Calculated properties

Hf2CN (R-3m)
functional: PBE
lowest Γ-point phonon frequency excluding acoustic modes (imaginary reported as negative): 124.7 1/cm

lead zirconate (Amm2)
functional: CHGNet 0.3.0 (machine-learned potential)
lowest Γ-point phonon frequency excluding acoustic modes (imaginary reported as negative): -36.13 1/cm

wurtzite indium phosphide, (0001) biaxial strain, ε = -2%
functional: PET-OMAD-S+D3(BJ) (machine-learned potential)
lowest Γ-point phonon frequency excluding acoustic modes (imaginary reported as negative): 45.55 1/cm

silica (P6222)
functional: PBE
lowest Γ-point phonon frequency excluding acoustic modes (imaginary reported as negative): -55.23 1/cm

CdHgS2 (P3m1), (0001) biaxial strain, ε = +0.75%
functional: PET-OMAD-S (machine-learned potential)
lowest Γ-point phonon frequency excluding acoustic modes (imaginary reported as negative): 28.28 1/cm

ZnSnPBi (I212121)
functional: MACE-MPA-0+D3(BJ) (machine-learned potential)
remark: doubtful: it relaxed to a cell whose proportions differ from the given one's by over 8%
lowest Γ-point phonon frequency excluding acoustic modes (imaginary reported as negative): 34.31 1/cm

CdHgZnSe3 (P3m1)
functional: Stillinger-Weber (force field)
lowest Γ-point phonon frequency excluding acoustic modes (imaginary reported as negative): 25.13 1/cm

zinc-blende cadmium telluride, (001) biaxial strain, ε = -1.5%
functional: PBEsol
lowest Γ-point phonon frequency excluding acoustic modes (imaginary reported as negative): 144.2 1/cm

Sc2GaAlO6 (R3)
functional: MACE-MPA-0 (machine-learned potential)
lowest Γ-point phonon frequency excluding acoustic modes (imaginary reported as negative): 183.6 1/cm

SnS2, sheet
functional: r2SCAN
lowest Γ-point phonon frequency excluding acoustic modes (imaginary reported as negative): 201.6 1/cm

α-arsenic telluride (C2/m)
functional: r2SCAN+D3(BJ)
lowest Γ-point phonon frequency excluding acoustic modes (imaginary reported as negative): 38.24 1/cm

KAsCO (R3m)
functional: LDA
lowest Γ-point phonon frequency excluding acoustic modes (imaginary reported as negative): 58.72 1/cm